First-principles data

Within OFR2, TiAuAl (I4mm) (remark: doubtful: it includes the strain energy of another functional's geometry) is found to have an E_form of -0.5 eV/atom.

CaMgLa2 (P4/mmm) was studied in WC (remark: doubtful: it includes the strain energy of another functional's geometry), where its E_form equals 0.0 eV/atom.

Within hybrid DFT (HSE06), Ti4TaAl5 (P4/mmm) (remark: doubtful: it includes the strain energy of another functional's geometry) is found to have an E_form of -0.4 eV/atom.

HgPtCl6 (C2/m) was studied in PET-OMat-S+D3(BJ) (machine-learned potential), where its E_form equals -0.7 eV/atom.